Simulation summary

r²SCAN run on orthorhombic Rh2Nb in Pnma finished: average interband ε₂ between 800 and 2500 nm = 55
r²SCAN run on tetragonal AuAg in I41/amd finished: average interband ε₂ between 800 and 2500 nm = 17
r²SCAN run on orthorhombic Ir3Ta2Ti in Cmmm finished: average interband ε₂ between 800 and 2500 nm = 27
r²SCAN run on La2AuAl in P4/mmm finished: average interband ε₂ between 800 and 2500 nm = 34
r²SCAN+rVV10 run on V2CS2 in R-3m finished: average interband ε₂ between 800 and 2500 nm = 14
r²SCAN run on monoclinic NiBaGe in C2/m finished: average interband ε₂ between 800 and 2500 nm = 22
r²SCAN+rVV10 run on monoclinic BiInCa2As in P21/m finished: average interband ε₂ between 800 and 2500 nm = 19
r²SCAN run on monoclinic Ni4GeSi3 in P21/m finished: average interband ε₂ between 800 and 2500 nm = 15
r²SCAN run on monoclinic AlZn11Zr in C2/m finished: average interband ε₂ between 800 and 2500 nm = 32
r²SCAN+rVV10 run on monoclinic Pt2GeBi3 in Pm finished: average interband ε₂ between 800 and 2500 nm = 33
r²SCAN run on orthorhombic Zn5PtPd6 in Immm finished: average interband ε₂ between 800 and 2500 nm = 31
r²SCAN run on monoclinic Sc4GeAs2P in P2/m finished: average interband ε₂ between 800 and 2500 nm = 21
r²SCAN run on orthorhombic AgLa2Si3 in Fmmm finished: average interband ε₂ between 800 and 2500 nm = 25
r²SCAN run on Au6GaGe in P-1 finished: average interband ε₂ between 800 and 2500 nm = 44
r²SCAN run on monoclinic Pd4Ba3P4 in C2/m finished: average interband ε₂ between 800 and 2500 nm = 19
r²SCAN run on Y3In in Immm finished: average interband ε₂ between 800 and 2500 nm = 32